DFT results

* low-density a-InGaZnO4 (ρ = 4.75 g/cm³), In atom (neighbours O at 2.05, 2.06, 2.10 and 2.11 Å; nearest metal Zn at 3.07 Å; 2.53 Å from the defect) at an O vacancy (charge +2; the missing O was bonded to 1 In, 1 Ga and 1 Zn; nearest metals Ga at 2.1 Å, In at 2.5 Å, Zn at 2.5 Å, In at 3.3 Å and Ga at 3.4 Å): HSE06 on r2SCAN geometries (remark: such values missed their lab check, which had only other elements; a learned potential made the glass; the sign means little, as η is near 1) C_Q(¹¹⁵In) -397 MHz, quadrupole asymmetry parameter η 0.98